According to DFT (r2SCAN), wurtzite AlP(11-20) (space group #186) (3.9-Å-thick slab) has an electron affinity of 3.63 eV.
According to DFT (r2SCAN), a neutral Rh-on-Cu antisite (site 3 of 3) in Rh3Cu5 (space group R-3m) (32-atom cell, Cu-rich) has a defect formation energy of 0.23 eV.
According to r2SCAN+SOC, a neutral Sn vacancy (site 2 of 2) in intermetallic Y8Sn5Bi (space group #82) (28-atom host supercell) has an electronic density of states near the Fermi level (within about 0.4 eV) of 0.783 states/eV per atom.
According to MS-B86bl, intermetallic SrAg3Ga(100) (space group #107) (4.7-Å-thick slab) has an electronic density of states near the Fermi level (within about 0.2 eV) of 0.513 states/eV per atom.
According to sX-LDA, OsAl2 (space group I4/mmm) has a calculated band gap of 0.34 eV.
At the hybrid DFT (HSE06) level, a Ta dopant on a Zr site in intermetallic Zr2Fe2In (space group #127) (1 in every 12 substituted) (remark: doubtful) shows an energy of substitution of 0.52 eV.
According to r2SCAN+D3(BJ), HfTi4Se5Te5 (space group #156) has an electronic density of states near the Fermi level (within about 0.4 eV) of 0.418 states/eV per atom.
At the DFT (r2SCAN) level, Sn substituting for Al (site 3 of 4) in Ru5Rh2Al7 (space group P2/m) (1 in 14) shows a length of lattice vector a of 6.706 angstrom, a unit-cell parameter b of 2.995 angstrom, a lattice parameter c of 9.480 angstrom, an average of the 8 shortest interatomic distances from the doping site of 2.640 angstrom and a volumetric strain based on volume per atom of 1.774 %.